Computed values

r2SCAN+SOC run on ZrNbGe in I4/mmm finished: volume = 18.6 Å³/atom
N12 run on HfCuGaAl in Pmmm (remark: without LO-TO splitting) finished: highest zone-center phonon = 329 cm-1
PET-OMat-S (machine-learned potential) run on Heusler TiCo₂Ge finished: lowest optical phonon at the zone centre (negative if imaginary) = 191.2 cm⁻¹
PBEsol run on CsMgSbBr₆ in P312 finished: lowest optical phonon at the zone centre (negative if imaginary) = 24.42 cm⁻¹, mean electronic relative permittivity = 3.457, long-wavelength refractive index (mean over directions) = 1.859, birefringence (extraordinary less ordinary index) = -0.213
r2SCAN+rVV10 run on Ca2LaTaO6 in R-3, +1.6% biaxial strain in the (0001) plane finished: computed smallest direct gap = 4.181 eV
PET-MAD-S 1.6 (machine-learned potential) run on InAl₅P₄As₂ in P3m1 finished: bulk modulus = 73 GPa
HSE06 run on Rb₄AgH₅ in R-3m finished: volume = 22.4 Å³/atom
r2SCAN+D3(BJ) run on Sc₂TiMgN in P4/mmm finished: volume = 16.7 Å³/atom
PET-OMAD-S (machine-learned potential) run on Ca₂SnTe₃ in Immm finished: bulk modulus = 39 GPa
PBEsol run on BaSr₃Pt₂I₂ in Pm finished: density of states within about 0.4 eV of the Fermi level = 0.431 states/eV per atom, shear modulus (Hill average) = 15.55 GPa, Young's modulus (Hill average) = 40.22 GPa, highest zone-centre vibration of the computed cell = 142.0 cm⁻¹, energy of mixing from Sr2PtI and Ba2PtI in the P21/m structure = 13.00 meV/atom, Poisson's ratio (Hill average) = 0.293
r²SCAN run on TlSe-type InGaTe₂, biaxially strained by -2% in the (110) plane finished: strain normal to the (110) plane = 1.502 %
PBEsol run on PdAlSn in F-43m finished: formation energy = -0.52 eV/atom
r²SCAN run on Ag₂Ni₅ in I4/mmm (remark: doubtful) finished: bulk modulus = 164 GPa
AM05 run on BaSrAl₄O₈ in P1 (remark: doubtful) finished: hole mass (harmonic mean over directions) = 8.176 m_e
r²SCAN run on TiGaAl in P4/nmm (remark: doubtful) finished: Drude plasma energy (in the basal plane) = 3.255 eV
HSE06 run on MgZn₃S₄ in P3m1 finished: density = 3.505 g/cm³, mean distance to the nearest neighbour = 2.361 Å, lattice constant a = 3.877 Å, lattice constant c = 12.69 Å, mean distance from the Zn site to its 4 nearest neighbours = 2.363 Å
r²SCAN run on HfTa2V3N6 in P-6m2 finished: mean distance to the nearest neighbour = 2.129 Å, lattice constant a = 2.901 Å, lattice constant c = 16.07 Å, mean distance from the V site to its 6 nearest neighbours = 2.101 Å
HISS+SOC run on Sr₄SeTe₃ in Cmmm finished: volume = 35.7 Å³/atom
r²SCAN run on Sr₂MnO₂F₂ in I4/mmm (remark: not the ground state) finished: density = 4.924 g/cm³, mean distance to the nearest neighbour = 2.243 Å, lattice constant a = 3.913 Å, lattice constant c = 13.22 Å, mean distance from the Mn site to its 4 nearest neighbours = 1.956 Å
LDA run on As₄Se₄IBr₃ in Cm (remark: doubtful: it includes the strain energy of another functional's geometry) finished: energy of mixing from AsSeBr and AsSeI in the P21/m structure = 1.301 meV/atom
LDA run on CuAlS₂ in P6₃/mmc, +2.4% uniaxial deformation along [11-20] finished: energy relative to the unstrained cell = 3.160 meV/atom, uniaxial stress, positive in tension = 2.325 GPa
r²SCAN run on ScInGaAl in Pmmm finished: lowest optical phonon at the zone centre (negative if imaginary) = 108.7 cm⁻¹
rev-vdW-DF2 run on N in C2/c, +2% strain along [001], no Poisson relaxation finished: mean distance to the nearest neighbour = 1.108 Å, shortest distance from N to its first shell of neighbours = 1.108 Å, longest distance from N to its first shell of neighbours = 1.108 Å
PET-OMat-S (machine-learned potential) run on LaMn₂SbAs in Cmcm (remark: doubtful: it relaxed to a cell whose proportions differ from the given one's by over 8%) finished: formation energy = -0.52 eV/atom